Calculated properties

- clean Co(0001), surface Co atom (bonded to 9 Co, and to N of the adsorbate; 0.1 Å above the adsorbate-free surface's top heavy atom; one of 3 alike) beside the adsorbed product of the step NMe2* → NMe* + CH3* (earlier: NMe2 is adsorbed alone), coverage 1.19 per nm²: r2SCAN ΔSCF on r2SCAN+rVV10 geometries (remark: its lab check passed, but had no case like this; the product may have lower forms; about the mean of a spin-split line) core-level Co 2p3/2 binding-energy shift (relative to the substrate's own line) 0.02 eV, initial-state part of the Co 2p3/2 shift (relative to the substrate's own line) 0.05 eV, final-state (screening) part of the Co 2p3/2 shift (relative to the substrate's own line) -0.03 eV